First-principles data

## TaNi$_2$TeSe (Pnma)
HSE06 results
computed bandgap energy: 0.00 eV

## SrVF$_5$ (P2$_1$/c)
r2SCAN+U results
elastic stiffness constant C$_{44}$: 22.7 GPa
elastic stiffness constant C$_{55}$: 23.1 GPa
elastic stiffness constant C$_{66}$: 27.7 GPa
elastic stiffness constant C$_{15}$: 4.4 GPa
elastic stiffness constant C$_{25}$: -1.7 GPa
elastic stiffness constant C$_{35}$: 0.8 GPa